{"formula": "N_O in low-density a-InGaZnO₄ (5.53 g/cm³)", "xc": "HSE06 (relaxed in HSE06)", "remark": "a learned potential made the glass; not checked against measurements, and a related check on crystals missed", "standard deviation of the (+1/-1) charge transition level over sites [eV]": 0.26, "standard deviation of the (+1/0) charge transition level over sites [eV]": 0.56, "standard deviation of the (0/-1) charge transition level over sites [eV]": 0.27, "width (standard deviation) of the distribution over sites of VBM-referenced (+1/-1) transition levels [eV]": 0.31, "width (standard deviation) of the distribution over sites of VBM-referenced (+1/0) transition levels [eV]": 0.59, "width (standard deviation) of the distribution over sites of VBM-referenced (0/-1) transition levels [eV]": 0.30}